First-principles data

compound  case  method  remark  C_Q(¹⁷O) [MHz]  electric field gradient asymmetry parameter
a-InGaZnO4 (low density, 5.24 g/cc)  O atom (of a hydroxyl; neighbours Ga at 2.02 Å (which has 5 O), In at 2.06 Å (5 O); H at 0.981 Å; 0.98 Å from the defect) at interstitial H (charge +1; as a hydroxyl; nearest metals Ga at 2.5 Å, Ga at 2.6 Å, Zn at 2.6 Å, In at 2.7 Å and Ga at 2.9 Å)  DFT-r2SCAN  such values missed their lab check; a learned potential made the glass; the sign means little, as η is near 1  -5.30  0.92